Computed values

When trigonal Sn2HfS2Se4 (P3m1) is calculated with optB88-vdW, the m_e* is 0.43 m_e. We ran DFT-r2SCAN on orthorhombic CoAl3 (Cmcm) (in the AgAl3 lattice) and found that its avg. NN distance r_NN is 2.686 angstrom and its mean bond length between the Co site and its 12 nearest neighbours is 2.810 angstrom.